{"formula": "MgMnIn4Se5S3", "sg": "P1", "xc": "r2SCAN", "remark": "doubtful: it includes the strain energy of another functional's geometry", "mixing enthalpy with respect to R3m MgMnIn4S8 and R3m MgMnIn4Se8 [meV atom⁻¹]": 12.70}
{"formula": "MgMnIn4Se7S", "sg": "Cm", "xc": "r2SCAN", "remark": "doubtful: it includes the strain energy of another functional's geometry", "mixing enthalpy with respect to R3m MgMnIn4S8 and R3m MgMnIn4Se8 [meV atom⁻¹]": 8.995}